First-principles data

HfMoNiSi2 (I-4m2, #119), on the lattice of HfCoNiSi2 by PET-OMat-S (machine-learned potential) -> softest optical mode frequency at q = 0 (negative if unstable) 130.3 cm⁻¹
RbAlTe2 (C2/c, #15), on the lattice of CsAlTe2 by DFT-r2SCAN -> softest optical mode frequency at q = 0 (negative if unstable) 15.12 cm⁻¹, average high-frequency dielectric constant 4.147, n_avg (long-wavelength limit, mean over directions) 2.036